Hf6NbRh5 in Immm, #71 by DFT-r2SCAN → CIELAB lightness L* 78, a* value 2, b* 6, CIELAB chroma C* 6
C12H14N2 in P21, #4 by r2SCAN+rVV10 shifted to the HSE06 gap → direct absorption onset at α = 1 μm⁻¹ 5.04 eV, calculated absorption onset relative to the band gap 0.38 eV, direct absorption onset at α = 10 μm⁻¹ 5.33 eV, α_dir(589 nm) 0.00 per μm, η_max of an ideal 0.5 μm thick solar cell (direct transitions only) 0.0 %
Ca5SnS6 in C2/m, #12 by r2SCAN+SOC → spin-orbit-induced spin splitting in the valence band 0.00 meV, spin-splitting coefficient α_VB 0.00 eV Å, conduction-band spin splitting Δ_c 0.00 meV, spin-splitting strength α in the conduction band 0.00 eV Å
MgRh2Al2 in P4/mbm, #127 by DFT-r2SCAN → NN Rh–Al separation 2.52 angstrom, NN Mg–Al separation 2.80 angstrom
Hf2PdGe2 in C2/m, #12 by DFT-r2SCAN → NN Pd–Ge separation 2.44 angstrom, NN Hf–Ge separation 2.73 angstrom
NaSc(SeO3)2 in Pnma by DFT-r2SCAN → unsigned quadrupole coupling constant (QCC) of Sc 6.66 MHz, highest Sc NQR frequency 1.43 MHz
HfNiGa in P-62m, #189 by DFT-r2SCAN → number of 4p electrons per gallium atom in filled states 2.5, normalized first moment of the occupied Ga 4p projected density of states about E_F -3.28 eV
CsHgBr2F in P21/m, #11 by r2SCAN+rVV10 → m* of holes at 2° from the c-axis 1.7 m_e, hole effective mass along the b axis 2.3 m_e
Hf2MnCu in P4/mmm, #123 by DFT-r2SCAN → Fermi-level density of states 0.71 per eV per atom
Ti2PtN in Cmcm, #63 by DFT-r2SCAN → PDOS(E_F) of titanium 3d orbitals per eV per atom of Ti 0.67, PDOS(E_F) of platinum 5d orbitals per eV per atom of Pt 0.17, PDOS(E_F) of nitrogen 2p orbitals per eV per atom of N 0.043
Sr5Te4S in I4/mmm, #139 by r2SCAN+rVV10 → mean atomic volume 35.2 Å3/atom
CaCdUF8 in I-4m2, #119 by DFT-HSE06 → calculated band gap 3.43 eV
CaFeGa4 in Pmma, #51 by DFT-r2SCAN → formation energy -0.27 eV per atom
CsHgPo in Immm, #71 by DFT-HSE06 → calculated minimum direct band gap 0.20 eV, calculated band gap including spin-orbit coupling 0.00 eV
C30H30N8O6 in P-1 by r2SCAN+rVV10 → effective hole mass along a direction 21° from the a axis 23 m_e, hole effective mass at 14° from [1−10] 28 m_e
Rb4CeDy3S8 in R-3m, #166 by r2SCAN+rVV10 → local magnetic moment on Ce excluding the Dy 4f moments 0.99 μB
Gd3RhAu2In3 in P-62m, #189 by DFT-r2SCAN → electric field gradient (EFG) V_zz at indium nuclei -2.55 ×10²¹ V/m², In quadrupolar asymmetry parameter η_Q 0.51, unsigned quadrupole coupling constant (QCC) of In 47.6 MHz, highest In NQR frequency 7.77 MHz
LaPtZn2Si in Imm2, #44 by DFT-r2SCAN → formation energy -0.74 eV per atom
HgGa2Br8 in C2/m, #12 by r2SCAN+rVV10 → formation energy -0.81 eV per atom
LiVP2Se6 in C2, #5 by r2SCAN+rVV10 → mean atomic volume 22.8 Å3/atom
K2ScNpSe4 in P2/m by DFT-HSE06 → calculated band gap 1.25 eV
MoPd2Pt in I4/mmm, #139 by DFT-r2SCAN → stiffness matrix element C11 349 GPa, stiffness matrix element C12 231 GPa, stiffness matrix element C13 185 GPa, stiffness matrix element C33 348 GPa, stiffness matrix element C44 132 GPa, stiffness matrix element C66 141 GPa
Co3Si in Pnma, #62 by DFT-r2SCAN → plasma frequency 2.20 eV, rms electron group velocity at E_F 1.82 ×10⁵ m/s, product of resistivity and mean free path 19.9 ×10⁻¹⁶ Ω m², ω_p,min 1.61 eV, max. plasma freq. 2.52 eV, resistivity–mean free path product along the best axis 15.6 ×10⁻¹⁶ Ω m²
CsC2AsH6Se2 in C2/c, #15 by DFT-r2SCAN → formation energy -0.34 eV per atom